Calculated properties

| compound | system | theory | remark | result |
|---|---|---|---|---|
| initially bare cubic TaN(100), after replacing 7.8 N per nm² by 2 O each | removal of one surface atom as TaO(g), A = 0.77 nm² per surface cell | r²SCAN+rVV10 | not checked against measurements; a rebuilt layer, which a real surface needn't reach; an upper bound; r2SCAN+rVV10's magnetism here may be an artefact; the slab may be too thin; the starting surface has a lower form | ΔE$_{removal}$ at the most favorable site found, with any ligands drawn from the surface 7.41 eV |
| [Fe(CH$_{2}$N$_{5}$)$_{2}$(H$_{2}$O)$_{4}$](aq) | octahedral, quintet, ligand bound by 2 ring N; ligand, in any protonation state: 5-aminotetrazolate | ωB97M-V/SMD//B3LYP-D4 with no outer waters | - | lowest Wiberg bond order from Fe to the ligand's ring N 0.22; highest Wiberg bond order from Fe to the ligand's ring N 0.24; Wiberg bond index for Fe–O(aqua) 0.14 |
| hydroxylated monoclinic HfO$_{2}$(-111) surface (2.3 terminal OH/nm², 2.3 bridging OH/nm²) | O atom (in C8H18HfO2; bonded to C and Hf) of the adsorbed product of the step O-H* + O-Hf(OtBu)3* → (O)2Hf(OtBu)2* + tBuOH (earlier: Hf(OtBu)4 binds at O-H and loses OtBu as tBuOH), θ = 0.76 nm⁻² | r²SCAN on r²SCAN+rVV10 geometries | the product may have lower forms | Bader effective charge of oxygen in the ground state -1.22 e; atoms-in-molecules (AIM) charge on O with the core vacancy present and its charge counted -0.71 e; extra electrons in the adsorbate's Bader volumes with the core hole relative to the ground state (overestimate of charge transfer) 0.23 |
| pristine Cu(111) | C atom (bonded to 3 H and N; one of 8 alike) of intact adsorbed Sn(NMe2)4, θ = 0.67 nm⁻² | RPBE ΔSCF on r²SCAN+rVV10 geometries | not checked against measurements; partly dissociated, with a bond stretched by over 18%; at best metastable, as a reacted form is lower; a charge-transfer final state, so the main line may lie higher | C 1s BE shift vs. C bonded to 3 H and N in Sn(NMe2)4(g) (WF of adsorbate-free surface added) -1.06 eV |